HSE run on AgBSe2(110) in #122, film thickness 6.0 Å finished: theoretical band gap = 2.53 eV
GGA-PBEsol run on ordered Cd0.6Hg0.4S0.8Se0.2(100) in #119, film thickness 6.3 Å finished: theoretical band gap = 1.03 eV
r2SCAN+SOC run on IrLaPd in #74 finished: theoretical band gap = 0.00 eV
LDA run on Ag3Au2(10-11) in #166, film thickness 9.9 Å finished: theoretical band gap = 0.00 eV